FePtCo14 (Amm2) by PET-OMat-S (machine-learned potential) (remark: without LO-TO splitting) → highest-frequency Γ mode without LO–TO splitting 296 cm^-1
monoclinic ordered SrMg₀.₅Hg₁.₅ (Cm, #8) by MACE-MPA-0 (machine-learned potential) (remark: without LO-TO splitting) → highest-frequency Γ mode without LO–TO splitting 197 cm^-1
orthorhombic Ti-Pt-Cu-Al compound Ti₃Pt₂Cu₂Al (Pmm2, #25) by PET-OMat-S (machine-learned potential) (remark: without LO-TO splitting) → highest-frequency Γ mode without LO–TO splitting 305 cm^-1
rhombohedral Zr-Ta-Fe-Co compound ZrTaFe₃Co (R3m, #160) by PET-OMat-S (machine-learned potential) → Hill-averaged shear modulus G_H 64.14 GPa, polycrystalline Young's modulus (Hill) 165.3 GPa, elastic tensor component C11 223.8 GPa, elastic tensor component C12 78.45 GPa, elastic tensor component C13 83.91 GPa, elastic tensor component C33 233.1 GPa
cubic strontium vanadium sulfide (SrVS₃) (Pm3̄m, #221), at the lattice parameters of SrSiS₃ by r2SCAN meta-GGA → magnetic moment 0.20 Bohr magnetons per atom
MnRhAsO (Pmmn), spins parallel by GAM → volume per atom 19.1 Å3/atom
triclinic C₂₄H₁₂F₆ (P1̄, #2) by DFT-LDA → calculated bandgap energy 1.66 eV
tetragonal Au-Li compound Au₇Li (I4/mmm, #139) by PET-OMat-S (machine-learned potential) → K_0 115 GPa